DFT results

1. ZrNbC$_2$ (zirconium niobium carbide) (R$\bar{3}$m, no. 166), W$_{Nb}$ defect, 1 of 7 replaced: DFT (LDA) density of states within about 0.4 eV of the Fermi energy 0.311 states/eV per atom
2. Ni$_6$GaSi (nickel gallium silicide) (P4/mmm, no. 123): DFT-PBEsol (remark: doubtful) density of states within about 0.4 eV of the Fermi energy 0.724 states/eV per atom